orthorhombic Bi2SiO5 (Cmc21) by r2SCAN+rVV10 (remark: without LO-TO splitting) -> maximum zone-center phonon frequency (no LO-TO splitting) 1042 cm^-1
tetragonal KO3 (I4/mcm) by r²SCAN (remark: without LO-TO splitting) -> maximum zone-center phonon frequency (no LO-TO splitting) 1084 cm^-1
tetragonal MoSc2O6 (P42/mnm) by r2SCANh (remark: without LO-TO splitting) -> maximum zone-center phonon frequency (no LO-TO splitting) 852 cm^-1
TlAs3O8 (P-3) by HSEsol (remark: without LO-TO splitting) -> maximum zone-center phonon frequency (no LO-TO splitting) 997 cm^-1
orthorhombic InScTe3 (Cmc21) by r2SCAN+rVV10 (remark: without LO-TO splitting) -> maximum zone-center phonon frequency (no LO-TO splitting) 234 cm^-1
trigonal CoBiTeO6 (P-31c) by r²SCAN (remark: without LO-TO splitting) -> maximum zone-center phonon frequency (no LO-TO splitting) 711 cm^-1
Li2ZrTeO6 (R3) by r²SCAN (remark: without LO-TO splitting) -> maximum zone-center phonon frequency (no LO-TO splitting) 810 cm^-1
hexagonal Al3ErBaSiO3N4 (P63mc) by r2SCANh (remark: without LO-TO splitting) -> maximum zone-center phonon frequency (no LO-TO splitting) 943 cm^-1